Computed values

Compound, Space group, Case, Theory, Remark, Result
the reaction SiCl4* → SiCl3* + Cl* on Si-terminated C54-TiSi2(111) precovered with 3.7 CH3CH(CH3)O per nm², -, 1.36 nm² cell, rev-vdW-DF2, "this method missed its lab check on clean surfaces' barriers; the surface itself rearranges; the barrier may be too low, as DFT didn't follow the whole path", activation barrier relative to the adsorbed reactant 0.87 eV; transition-state energy relative to the gas-phase reactant 0.38 eV
AlN(0001) with 2.0 × 10¹⁴ HCl/cm² adsorbed on an initial termination of 75% Al–NH₂ and 25% Al–NH₃, -, "removal of one surface atom as NH3(g), 1.00 nm² surface cell", r²SCAN+rVV10, "not checked against measurements; a rebuilt layer, which a real surface needn't reach; an upper bound; the polar slab has an unscreened field", "minimum removal energy over the sites sampled, any ligands coming from the surface 0.75 eV"
gaseous CBr3I, -, name: tribromoiodomethane, G0W0@ωB97X-D3(BJ)//ωB97X-D3(BJ), -, "ionisation energy of occupied level 7, counted from the highest, degenerate levels grouped 19.2 eV"
amorphous indium gallium oxide with an atomic In:Ga ratio of 1:5, -, "O atom (bonded to 1 In and 2 Ga at 1.80 to 2.18 Å) (the 3rd highest in coupling of 3 such), defect-free, melt-quenched sample 4", r²SCAN with semicore states, such values missed their lab check; a learned potential made the glass, ¹⁷O quadrupole coupling constant (C_Q) 4.83 MHz
SnSSe (Se-Sn-S from the bottom) on ZrS₂ bilayer in AbC CbA stacking, -, "stacking sequence read from the bottom up, capital letters denote anions, lattice-matched by strain", HSE06-D3(BJ) on r²SCAN+rVV10 geometries, "not checked against measurements; sensitive to the layer spacing, which this method didn't relax", total energy relative to the AbC AcB stacking 114.72 meV per unit cell
alpha-Al₂O₃, #167, "calcium substituting for aluminum, charge +2, spin 3/2, about C3 symmetry, nucleus: Al with 6 O at 1.82 to 1.99 Å, 3.25 Å from the atom with the most spin, mean of 3 alike", DD-PBE0 on HSE06 geometries, the ground state is unsure, ²⁷Al quadrupolar coupling constant 2.74 MHz; local spin population from Voronoi analysis -0.002 electrons
diffusion of Mg along the (101̄2)[12̄10] symmetric tilt GB in hcp Ru, -, -, RPBE, the same calculation in r2SCAN missed its lab check; may depend on the cell's width, "activation energy difference relative to bulk diffusion, along the easiest direction -1.02 eV; Qgb,min − Q_bulk + E_seg -1.60 eV"
Ta₂C, #164, "V_Ta–O complex, O with 5 Ta and 1 C neighbors, host C shifted to off-lattice positions", r²SCAN+rVV10 on rescaled r²SCAN geometries, not checked against measurements, "binding energy of interstitial oxygen to the vacancy excluding ZPE (positive for attraction) 1.48 eV; trapping energy of interstitial oxygen at the vacancy (positive if trapping is favourable, including r2SCAN zero-point energy) 1.53 eV"
(1̄11)-oriented monoclinic ZrO₂ after surface hydroxylation (4.5 × 10¹⁴ OH/cm² in bridging sites), -, "surface Zr atom (bonded to 7 O, and to O of the adsorbate; 1.7 Å below the adsorbate-free surface's top heavy atom) beside adsorbed atomic O, areal coverage of 0.75 per square nanometer", PBEsol ΔSCF on r²SCAN+rVV10 geometries, "its lab check passed, but had no case like this; its calibration, in a metal, may not carry over; a bond of the surface opens; less sure for a transition metal in a compound", "EB(Zr 3d5/2) (adsorbate-free surface E_vac = 0, calibrated to one experimental line) 185.96 eV"
amorphous indium gallium oxide with an atomic In:Ga ratio of 2:1, -, "O atom (bonded to 4 In; to 3 In without the defect; 1.98 Å from the defect) at interstitial H (charge -1; as a hydroxyl; nearest metals Ga at 2.4 Å, In at 2.5 Å, In at 2.7 Å, In at 2.9 Å and In at 3.0 Å)", DFT (r2SCAN), "not checked against measurements; a learned potential made the glass; the structure isn't a minimum in HSE06; it may ionize in a larger cell; metals trap two of the electrons, and in HSE06 such forms are almost never as stable as charge +1; without the cell's charged background, about 0.2 eV higher per unit of positive charge; with the core hole its sign may differ", "initial-state O 1s core-level binding energy shift relative to the O average in the defect-free film -0.32 eV; O 1s binding energy shift in the initial-state approximation, relative to the same atom without the defect 0.07 eV"
adsorbed CH₃CH₂OH on Rh(111) (cyclopentadienyl precoverage 1.9 nm⁻²), -, surface cell area 1.57 nm², rev-vdW-DF2, -, maximum C–H bond distance in the adsorbate 1.11 Å; d_C–C of the adsorbed species 1.51 Å; d(C–O) in the adsorbate 1.45 Å; d(O–H) in the adsorbate 0.99 Å
amorphous gallium zinc oxide with an atomic Ga:Zn ratio of 1:1, -, "O atom (bonded to 2 Ga and 2 Zn; to 2 Ga and 1 Zn without the defect; 2.70 Å from the defect) at an O vacancy (charge +2; the missing O was bonded to 2 Ga and 1 Zn; nearest metals Zn at 1.5 Å, Ga at 2.1 Å, Ga at 2.9 Å, Zn at 3.1 Å and Ga at 3.3 Å)", HSE06 on r²SCAN geometries, such values missed their lab check; a learned potential made the glass; includes a lasting rearrangement of the glass, ¹⁷O quadrupole coupling constant (C_Q) -3.60 MHz
the reaction AlCl3F* → AlCl3* + F* on Al/Ru-terminated RuAl(110), -, -, r²SCAN+rVV10//rev-vdW-DF2, this method puts whole depositions too far uphill; the slab's lower magnetic state isn't used, reaction energy with each species adsorbed separately 0.25 eV
P6_3mc AlN with a substitutional O_N concentration of 6.7×10²⁰ cm⁻³ (1.39% of N sites), -, "periodic dopants in charge state q = 0, undoped lattice parameters from r2SCAN, w/o SOC", TASK on r²SCAN geometries, the same calculation in HSE06 missed its lab check; the sampled k-points may miss some valleys, "increase in the absorption threshold energy on adding the same number of electrons to the undoped host in jellium 0.770 eV; electron optical effective mass (undoped host, same electron concentration, jellium background) 0.452 m0; unscreened plasma energy ħω_p of the undoped host at the same electron density in jellium 1.43 eV"
clean Mo(110) surface, -, "band of the antisymmetric stretch of H bonded to Mo and Si (mixed with the symmetric stretch of H bonded to Mo and Si; one mode per cell) at the reacting site before the step SiH2* → SiH* + H* (earlier: SiH4 dissociates at its bond to H, then the fragment gives H to the face), cell area 1.1 nm²", r²SCAN+rVV10, not checked against measurements, absolute IR intensity A per cell (E-field perpendicular to the surface) 1.0 km/mol
"4H-polytype SiC, (0001̄) surface with bilayer steps, remaining dangling bonds terminated by H", -, "reaction C2H2(g) → C2H2* (addition to dangling bonds; one C atom bonds to each site) at two neighbouring atoms of a step's edge (bare Si and bare Si), 2.62 nm² surface cell", RPBE//r²SCAN+rVV10, r2SCAN+rVV10 missed its lab check on barriers; a spin crossing wasn't calculated; a structure isn't fully relaxed; its electronic state is in doubt, "forward barrier, highest climb from a minimum to a saddle point 0.13 eV"
"(001) facet of monoclinic-phase HfO₂, fluorinated to 7.6 bridging F per nm²", -, "N atom (bonded to H and 2 Si) of intact adsorbed SiMe3(NHSiMe3), areal coverage of 0.95 per square nanometer", HSE06 ΔSCF on r²SCAN+rVV10 geometries, "not checked against measurements; one of several forms of this termination; the surface is metastable, as it has a lower form", core-level N 1s binding-energy shift relative to N bonded to H and 2 Si in gaseous SiMe3(NHSiMe3) 0.04 eV
clean GaN(101̄0) surface, -, "etch step *GaCl + Cl2(g) → *GaCl-Cl + Cl (on 1 N), where Cl is shared with Ga (Cl2 splitting its Cl-Cl bond; once the site has reacted with 1 Cl2), 0.99 nm² surface cell", ωB97M-V//r²SCAN+rVV10, not checked against measurements; other bonds change too; the product is barely a minimum; the product isn't quite the equation's, energy change from the separated reactants to the product -2.40 eV
galena (PbS), Fm-3m, P on S's site, r²SCAN+rVV10 with HSE06 band edges, this method missed its lab check, highest stable charge q 0.00 e; minimum stable charge q_min -1 e
bare Pd(111), -, "C atom (in C5H5; bonded to H and 2 C, and to Pd of the surface; one of 5 alike) of reacted MgCp2 (split into C5H5Mg (on Pd) and C5H5 (on Pd)), coverage 0.95 per nm²", r²SCAN+rVV10, other products may be lower, C-H bond distance 1.08 Å; minimum C–C bond length 1.43 Å; maximum bond distance r_max(C–C) 1.46 Å; interatomic distance of the C-Pd bond (adsorbate to substrate) 2.19 Å; vertical position with respect to the top non-H surface atom prior to adsorption 2.2 Å
α-cristobalite SiO₂(101) surface with 4.9 NH₂/nm², -, "band of the antisymmetric Hf-Cl stretch of Cl bonded to Hf (mixed with the symmetric Hf-N stretch of NH2 bonded to Hf and Si; one mode per cell) at the reacting site after the step N-H* + HfCl4 → N-HfCl3* + HCl, cell area 1.6 nm²", DFT (PBEsol), "not checked against measurements; one of several forms of this termination; the product may have lower forms; less sure, as it couples to atoms that were held; rough, from few k-points", "integrated IR absorption intensity per cell, summed over both in-plane polarisations 72 km/mol"
gaseous SbFCl2, -, name: dichlorofluoroantimony, binary-encounter-Bethe (BEB) theory on G0W0 levels//ωB97X-D3(BJ), not checked against measurements, electron collisional ionisation rate coefficient in a Maxwellian plasma with kT_e = 2 eV 1.9e-16 m³/s; electron collisional ionisation rate coefficient in a Maxwellian plasma with kT_e = 3 eV 1.9e-15 m³/s; electron collisional ionisation rate coefficient in a Maxwellian plasma with kT_e = 5 eV 1.4e-14 m³/s; electron collisional ionisation rate coefficient in a Maxwellian plasma with kT_e = 10 eV 7.8e-14 m³/s
P substituted at the Ta position in non-crystalline Ta₄₀W₃₅Si₂₅, -, "sample mean, one value per site", PBEsol on r²SCAN geometries, not checked against measurements; a learned potential made the glass; some hops differ from the host atom's; only 1 site gave a value; sites were chosen for an easy hop of the host's atom, "attractive interaction energy with a neighbouring Ta vacancy (negative if repulsive) 0.21 eV; Q − Q_self for the vacancy hop, with Ta as the self-diffusing atom (barrier difference less binding) -0.36 eV"
the gas-phase dissociative electron attachment e⁻ + SiCpF3 → SiCpF2⁻ + F, -, -, ωB97M-V//ωB97X-D3(BJ), not checked against measurements, thermodynamic threshold (T = 0 K) 4.63 eV
breakdown of Co(CH₂CCH₂)(CO)₃ already adsorbed on cobalt (0001) into Co(CH₂CCH₂)(CO)₂* and CO*, -, -, harmonic transition-state theory on RPBE//rev-vdW-DF2, a ligand is bound by another atom than usual, "log10(k1/s⁻¹), forward step, T = 200 °C 13.0; log10(k1/s⁻¹), forward step, T = 300 °C 13.0; log10(k1/s⁻¹), forward step, T = 400 °C 13.1"
MgO, Fm-3m, "Na on Mg's site next to Na on Mg's site, charge -1, spin 1/2, about C2v symmetry, nucleus: Mg with 6 O at 2.07 to 2.19 Å, 2.19 Å from the atom with the most spin, mean of 2 alike", PBEsol on HSE06 geometries, "HSE06, which gave the structure, may spread the hole too far", e²qQ/h for ²⁵Mg 2.22 MHz; local spin population from Voronoi analysis -0.002 electrons
oxidation of the Ge-Ge bond in the SiGe cluster model GeH(GeH₃)(SiH₃)-GeH₃ by aqueous H₂O₂, -, "extra explicit H2O: 3, etchant: 1 mol/L, mechanism: one-step oxidation", B3LYP-D4/C-PCM, this method missed its lab check; ωB97M-V's barriers for Ge and SiGe are far above those from measured etch rates, Gibbs free energy increase at 25 °C between the two points that define the ωB97M-V barrier 165.4 kJ/mol
(0001) surface of LaF₃, -, "ligand transfer F* + Zn(acac)2 → acac* + ZnF(acac), which hands acac to a top La atom (originally bonded to 9 F), 1.33 nm² surface cell", RPBE//r²SCAN+rVV10, not checked against measurements, "reactant adsorption energy before reaction (negative means binding) 0.39 eV; reaction energy ΔE = E(separated products) − E(separated reactants) 1.56 eV; reaction energy to the adsorbed products, referenced to the separated reactants, excluding desorption 1.37 eV; energy of the desorbed gaseous product relative to its adsorbed state 0.18 eV; E_rxn for the most stable form of the surface found, isolated reactants to isolated products 0.99 eV"
the gas-phase protolysis Pt(acac)2 + H2O2 → Pt(acac)(OOH) + Hacac, -, "Hacac: acetylacetone (enol), acac: acetylacetonate", ωB97X-D3(BJ), -, Pt–O interatomic distance for the bond that reacts in the first reactant 1.99 Å; Pt–O Mayer bond order in the first reactant (reacting bond) 1.21; Hirshfeld charge of Pt in the first reactant 0.34 e; second reactant's reacting H–O bond length 0.97 Å; Mayer bond order in reactant 2 of the H–O bond involved in the reaction 0.98
reaction ZrBr₄* + AlH₂* → AlH₂Br* + ZrBr₃* on D0₂₃-structured ZrAl₃(110) with Al termination, -, -, harmonic transition-state theory on optB88-vdW//rev-vdW-DF2, the same calculation in rev-vdW-DF2 missed its lab check on barriers, "log10 of the forward rate constant in site⁻¹ s⁻¹ at 200 °C and unit coverages 7.9; log10 of the forward rate constant in site⁻¹ s⁻¹ at 300 °C and unit coverages 8.6; log10 of the forward rate constant in site⁻¹ s⁻¹ at 400 °C and unit coverages 9.2; log₁₀(k_−1/s⁻¹), reverse step, per site with θ = 1 for each reacting adsorbate, T = 300 °C 10.5"
reactant complex of the gas-phase oxidative addition Ir(C2H4)(acac) + SiH2Cl2 → IrH(SiHCl2)(C2H4)(acac), -, singlet; acac: acetylacetonate, ωB97X-D3(BJ), -, Si–H distance (bond broken in the reaction) 1.48 Å; Mayer bond order (MBO) of the Si–H bond cleaved during the reaction 0.94; Ir–Si distance (bond formed in the reaction) 2.28 Å; Mayer bond order of the Ir–Si bond formed in the reaction 0.98; Ir–H distance (bond formed in the reaction) 3.11 Å; Mayer bond order of the Ir–H bond formed in the reaction 0.00
bare Au(111) surface, -, "ordered monolayer of the amine C8H19N (R-NH2 → RNH2*, R = octyl), coverage 3.92 molecules nm⁻², 2 per surface cell", optB88-vdW on rev-vdW-DF2 geometries, this kind of calculation missed its lab check; such changes were mostly too negative; noisy by about 0.05 eV; without the herringbone reconstruction; not every molecule is bonded to the surface, work-function modification Δϕ due to the coating -1.69 eV